Calculated properties

optB88-vdW//rev-vdW-DF2 predicts that the elementary step cyclo[C(CH$_3$)CCCHCH(O)]* + O* -> cyclo[C(CH$_2$)CCCHCH(O)]* + OH* on the Ir(100) surface (remark: not checked against measurements) has a ΔE$_{rxn}$ (species adsorbed separately) of -0.02 eV.
rev-vdW-DF2 predicts that the reaction Rh(acac)(cod)* + O* → Rh(cyclo[CCH2CH2CHCHCH2CH2CH])(acac)* + OH* on Rh(211) (acac: acetylacetonate, cod: 1,5-cyclooctadiene) (remark: this method puts whole depositions too far uphill; an adsorbate's ring lies on the surface, and has nearly left its metal) has a ΔE$_{rxn}$ (species adsorbed separately) of -0.55 eV.
RPBE//rev-vdW-DF2 gives the reaction Cu(cyclo[CH2CH2CHCHCH2CHCHCH])* → Cu* + cyclo[CH2CH2CHCHCH2CHCHCH]* on Al/Cu-terminated η2-CuAl(001) (axes b < c < a) (remark: this method puts whole depositions too far uphill) a ΔE$_{rxn}$ (species adsorbed separately) of 0.15 eV.
r2SCAN+rVV10//rev-vdW-DF2 gives adsorbed HCOOH → adsorbed CHOH + adsorbed O on Ru(10$\bar{1}$5) bearing 1.2 adsorbed chd per nm² (1.69 nm² cell, chd: 1,3-cyclohexadiene) (remark: not checked against measurements) a ΔE$_{rxn}$ (species adsorbed separately) of -0.89 eV.
RPBE//rev-vdW-DF2 gives the reaction Al(EtCp)(CH3)* → Al(CH3)* + (EtCp)* on Al-terminated NiAl(100) (remark: this method puts whole depositions too far uphill; an adsorbate's ring lies on the surface, and has nearly left its metal) a ΔE$_{rxn}$ (species adsorbed separately) of -1.51 eV.
r2SCAN+rVV10//rev-vdW-DF2 predicts that Si$_3$H$_8$* + Br* → SiH$_3$SiH$_2$SiH$_2$* + HBr* over the Mo/Si-terminated (110) face of tetragonal MoSi$_2$ (remark: not checked against measurements; an adsorbate has partly split; a bond is so stretched that an adsorbate may be little more than its pieces) has a ΔE$_{rxn}$ (species adsorbed separately) of 1.09 eV.